Al diffusion along the coincidence interface of Cu(111) with N-terminated wurtzite AlN(000-1), 13:9 supercell match, relative rotation 13.9°, with the strain (-2.2% and -2.2%) applied to AlN; r²SCAN (remark: this method missed its lab check; an idealized interface; the cell's two interfaces act on each other across the thin layer); Al–V pair migration energy along [$\bar{1}$01] (Cu sites) 1.33 eV; Al–V pair migration energy along [1$\bar{2}$1] (Cu sites) 1.33 eV; Al interstitial(cy) migration barrier along [$\bar{1}$01] 0.78 eV; Al interstitial(cy) migration barrier along [1$\bar{2}$1] 0.78 eV